a free-standing (100) film of 6 cation layers cut from polar orthorhombic (Pca21) Hf0.5Zr0.5O2, polar axis c, Hf and Zr in alternate planes, 1×2 cell, bare, doped with 1 Ta for Hf and 1 N for O per 51 Å² cell, dopants in the outermost cation layer at the face with the lower vacuum level before doping; r2SCAN+rVV10 (remark: not checked against measurements; the doped film is only metastable); mean effective coordination number of Ta: 4.2; mean bond length of Ta: 1.915 Å; mean Bader charge of Ta: 2.73 e; mean number of cations bound to N: 4; mean bond length of N: 2.170 Å; mean Bader charge of N: -1.62 e